Simulation summary

DFT-PBEsol gives tetragonal HfGeO4 (#115) (on the lattice of HfSnO4) an average nearest-neighbor distance of 1.990 Å and a mean distance between the germanium site and the 4 closest atoms of 1.974 Å.
DFT-PBEsol gives cubic ZrCu (#221) (+1% uniaxial strain along [110], other dimensions held) an average nearest-neighbor distance of 2.793 Å, a shortest Zr–neighbor distance in the first coordination shell of 2.793 Å and a first-shell Zr bond distance (max.) of 2.811 Å.
DFT-PBE predicts that monoclinic LuYLa2O6 (#6) (on the lattice of La2YScO6) has an average nearest-neighbor distance of 2.184 Å.
DFT-PBEsol predicts that tetragonal ZnMn3F8 (#111) (+2.4% uniaxial strain along [001], other dimensions held) has an average nearest-neighbor distance of 2.063 Å, a shortest Mn–neighbor distance in the first coordination shell of 2.136 Å and a first-shell Mn bond distance (max.) of 2.411 Å.
DFT-PBEsol gives LiAg (Pm-3m) (on the lattice of LiIn) an average nearest-neighbor distance of 2.892 Å and a mean distance between the silver site and the 8 closest atoms of 2.892 Å.
DFT-PBEsol gives cubic SnSi (#216) (-4.5% biaxial strain in the (111) plane, other dimensions held) an average nearest-neighbor distance of 2.512 Å, a shortest Sn–neighbor distance in the first coordination shell of 2.512 Å and a first-shell Sn bond distance (max.) of 2.542 Å.
DFT-PBEsol gives cubic LaAlO3 (Pm-3m) (on the lattice of LaFeO3) an average nearest-neighbor distance of 2.061 Å and a mean distance between the aluminum site and the 6 closest atoms of 1.904 Å.
DFT-r2SCAN gives an atomically thin sheet of Nb2SSe3 an average nearest-neighbor distance of 2.529 Å, a z_max − z_min of the atomic positions of 3.380 Å, a cell length a of 3.448 Å, a b of 5.978 Å and a mean distance between the niobium site and the 6 closest atoms of 2.576 Å.
DFT (LDA) gives an atomically thin sheet of InSe (+2% biaxial strain in its plane) an average nearest-neighbor distance of 2.641 Å, a z_max − z_min of the atomic positions of 3.259 Å, a shortest Se–neighbor distance in the first coordination shell of 2.641 Å and a first-shell Se bond distance (max.) of 2.671 Å.
DFT-PBEsol gives tetragonal SnSi2Ge3 (#119) (+3% biaxial strain in the (001) plane, other dimensions held) an average nearest-neighbor distance of 2.502 Å, a shortest Ge–neighbor distance in the first coordination shell of 2.473 Å and a first-shell Ge bond distance (max.) of 2.636 Å.
DFT-PBEsol gives an atomically thin sheet of NbSe2 (-1.2% uniaxial strain in its plane, at right angles to a shortest lattice vector) an average nearest-neighbor distance of 2.577 Å, a z_max − z_min of the atomic positions of 3.350 Å, a shortest Nb–neighbor distance in the first coordination shell of 2.577 Å, a first-shell Nb bond distance (max.) of 2.586 Å and an in-plane lateral strain of 0.468 %.
DFT-PBEsol predicts that ZnNi2O4 (Fd-3m) (+2% biaxial strain in the (111) plane, other dimensions held) has an average nearest-neighbor distance of 1.958 Å, a shortest Zn–neighbor distance in the first coordination shell of 1.981 Å and a first-shell Zn bond distance (max.) of 1.997 Å.